Calculated properties

## W4Ta3N7 [P-6m2]
DFT (LDA) results
density of states within about 0.4 eV of the Fermi level: 0.415 states/eV per atom

## Y3Mg8Ca [P3m1], neutral Y vacancy (next to 12 Mg and 4 Y), calculated in a cell of 36 atoms
DFT-HSE06 results
density of states within about 0.4 eV of the Fermi level: 0.708 states/eV per atom